| compound | symmetry | case | functional | remark | result | experiment |
|---|---|---|---|---|---|---|
| Rb2HgZn2GeTe6 | P21 | - | Boltzmann equation in r2SCAN+rVV10 | - | wave-like tunneling fraction of the lattice thermal conductivity at 300 K from r2SCAN with van der Waals corrections 46 %; lattice thermal conductivity anisotropy ratio κ_max/κ_min at 300 K (BTE, r2SCAN) 1.37; lattice thermal conductivity along the least conductive direction at 300 K (BTE, r2SCAN) 0.26 W/m-K; r2SCAN+vdW average phonon linewidth-to-frequency ratio at 300 K 6.2 %; direction-averaged lattice contribution to the thermal conductivity at 300 K from Boltzmann transport theory at the r2SCAN level 0.30 W/m-K | - |
| InSI | R3m | - | r2SCAN+rVV10 | - | formation energy from the elements -0.67 eV atom⁻¹ | - |
| HfTiPt6 | P63/mmc | - | r2SCAN | - | average volume per atom 15.6 Å3/atom | - |
| AgBi(CO₃)₂ | R3m, No. 160 | - | HSE06 | - | calculated bandgap energy 3.67 eV | - |
| MnSn₂ | I4/mcm, No. 140 | - | r2SCAN | - | G-modulus 41 GPa; Young's modulus of elasticity 99 GPa | - |
| Ca2TaSi6N11 | P4bm | - | r2SCAN | - | total magnetic moment per atom 0.00 μ_B/atom | - |
| Ba₅Si₈O₂₁ | C2/c, No. 15 | - | PBE0, of the electrons alone, at long wavelengths | - | optical anisotropy Δn 0.022; refr. index 1.604 | - |
| Pb3SbTe2 | P-3m1 | (10-10) surface | r2SCAN+rVV10 | - | surface energy σ 0.39 J/m^2 | - |
| Fe₄Ni₅ | I4/mmm, No. 139 | - | phonons alone in PBEsol, with the spins held in order, at 300 K | - | electron MFP for e-ph scattering ℓ_e-ph(300 K) 56.4 nm; phonon-limited electrical resistivity at 300 K 2.67 μΩ cm | - |
| MnGeO₄ | P2/c, No. 13 | - | Boltzmann equation in r2SCAN | - | relative coherence contribution to the lattice thermal conductivity at 300 K (BTE, r2SCAN) 1.12 %; average phonon linewidth-to-frequency ratio at 300 K from the Boltzmann transport equation with r2SCAN 0.80 % | - |
| ScZr3C4 | Pm-3m | - | r2SCAN | - | r2SCAN resistivity of a square wire of width 8 nm at 300 K 18.4 μΩ cm | - |
| HgNb₂O₆ | Pbcn, No. 60 | - | r2SCAN | - | average volume per atom 12.9 Å3/atom | - |
| wurtzite-derived MgGeN₂ | - | - | r2SCAN | - | G-modulus 92 GPa; Young's modulus of elasticity 232 GPa | - |
| 1T-SiTe₂ | P3̄m1, No. 164 | - | r2SCAN | - | ω_p,mid/ω_p,max (principal values) 1; integrated solar absorptance A_sol of an optically flat surface 59 %; daylight transmittance at a film thickness of 10 nm 41 %; −Re(ε)/Im(ε) at a wavelength of 633 nm 0.00; R at 633 nm 43 %; variation of reflectance R with polarisation at 633 nm 11 points | - |
| Cu₂Ta₄O₁₁ | C2/c, No. 15 | - | PBEsol | - | incompressibility 198 GPa | - |
| Li₂YScC₂ | R3m, No. 160 | - | r2SCAN | - | total magnetic moment per atom 0.00 μ_B/atom | - |
| Sr₄Dy₄AgCu₂AuTe₆Se₆ | Pm, No. 6 | - | Boltzmann equation in r2SCAN+rVV10 | - | wave-like tunneling fraction of the lattice thermal conductivity at 300 K from r2SCAN with van der Waals corrections 35 %; lattice thermal conductivity anisotropy ratio κ_max/κ_min at 300 K (BTE, r2SCAN) 2.09; lattice thermal conductivity along the least conductive direction at 300 K (BTE, r2SCAN) 0.38 W/m-K; r2SCAN+vdW average phonon linewidth-to-frequency ratio at 300 K 6.9 %; direction-averaged lattice contribution to the thermal conductivity at 300 K from Boltzmann transport theory at the r2SCAN level 0.58 W/m-K | - |
| Y₃Ni₂B₂N₃ (110) | I4/mmm, No. 139 | no spin | r2SCAN | - | WF 2.87 eV | - |
| ordered Zr₀.₇₅Ti₀.₂₅N | P3̄m1, No. 164 | - | r2SCAN | - | total magnetic moment per atom 0.00 μ_B/atom | - |
| GaSi₄As | P2₁2₁2₁, No. 19 | - | r2SCANh | - | static relative permittivity 11.3 | - |
| ilmenite-type CuVO₃ | R3̄, No. 148 | - | AMSET without the carriers' screening of phonons (r2SCAN's bands fitted to HSE06's, with spin-orbit coupling) | - | POP share of the total hole scattering rate at 600 K (pure crystal) 76 %; AMSET peak σS² along the most favorable axis divided by σS² along the least favorable axis at equal p-type doping and 600 K 1.5; (S²σ)_max for hole doping along the highest-PF axis (AMSET, T = 600 K) 10.3 μW/(cm K²); AMSET electrical conductivity at 600 K for a hole concentration of 10¹⁹ cm⁻³ 2 S/cm; hole mobility at p = 10¹⁹ cm⁻³ and 600 K (AMSET) 1 cm² V⁻¹ s⁻¹ | - |
| 2H-GaP | - | temperature: 300, bands: hse06, carriers: holes, doping: 19 | AMSET (r2SCAN's bands fitted to HSE06's, with spin-orbit coupling) | - | hole mobility at 300 K (AMSET) 235 cm² V⁻¹ s⁻¹; second-best-axis μ_p at 300 K computed with AMSET 276 cm² V⁻¹ s⁻¹; POP share of the total hole scattering rate at 300 K (pure crystal) 89 %; Fröhlich scattering rate for holes in the pristine material at 300 K 10.7 per ps; hole mobility at p = 10¹⁹ cm⁻³ and 300 K (AMSET) 98 cm² V⁻¹ s⁻¹; AMSET electrical conductivity at 300 K for a hole concentration of 10¹⁹ cm⁻³ 157 S/cm | GaP (phase not stated): hole mobility = 150 cm²/(V s) (298 K, intrinsic, nominal value) |
| BeGaAsTe (101̄0) | P3m1, No. 156 | - | r2SCAN+rVV10 | may be polar | surface energy σ 0.79 J/m^2 | - |
| Cu3Mo2O9 | P-1 | - | r2SCAN+U, an upper bound | - | polar well depth 0.0 meV per atom; polarization switching barrier 0.0 meV per atom | - |